DFT results

crystal  symmetry  case  functional  remark  result
MgIrAgIn intermetallic  F-43m  point defect Pt_Ag, substitution level 1/8  MS0  doubtful: it includes the strain energy of another functional's geometry  substitution energy E_sub -0.94 eV
Mg2YAs2 (magnesium yttrium arsenide)  -  (11-20) surface slab, film thickness ~11 Å, plane indexed on the ordered lattice, In replacing the outermost Mg atoms  GGA-PBEsol  -  density of states within about 0.2 eV of the Fermi energy 0.307 states/eV per atom
Nb3Rh7  C2/m  (100) surface, 13.7 Å film  LDA  -  computed Eg 0.00 eV
NiBi4 intermetallic  P4/nbm  -  PBEsol+DMFT  -  computed Eg 0.00 eV
RbCo3O6  C2/m  -  r²SCAN  -  softest optical mode frequency at q = 0 (negative if unstable) 52.15 cm⁻¹
InAl5As6 (indium aluminum arsenide)  P1  point defect Al_As× (site 3 of 3), 36 atoms per supercell  r²SCAN  -  mean outward NN displacement Δr around the defect 0.085 angstrom; maximum atomic displacement in the host lattice 0.174 angstrom
Al2V2O7 (aluminum vanadium oxide)  C2/c  (001) surface plane, film thickness 4.8 Å  MACE-MPA-0 (machine-learned potential)  -  surface formation energy 1.14 J/m²
CaCs2ClI3  Immm  (010) surface plane, film thickness 15.1 Å  vdW-DF-C09  -  VBM depth below vacuum 5.15 eV
Sc4PdGa3 intermetallic  P4/mmm  (110) surface plane, film thickness 4.7 Å  HSE12  doubtful: the k-mesh, or the interpolation on it, may be too coarse  work function φ 3.89 eV
In6P5As  C2  (100) surface plane, film thickness 18.8 Å  HSE  -  surface formation energy 0.68 J/m²
TiCo2Al2 intermetallic  I4mm  (100) surface plane, film thickness 11.2 Å  SOGGA  -  work function φ 3.89 eV
Ta3NbRu5Co  Cm  -  PET-OMat-S (machine-learned potential)  -  bulk elastic modulus 245 GPa